MACE-MPA-0+D3(BJ) (machine-learned potential) predicts that BrH3Pb (#36) (remark: doubtful: it relaxed to a cell whose proportions differ from the given one's by over 8%) has a formation energy from the elements of 0.03 eV/atom.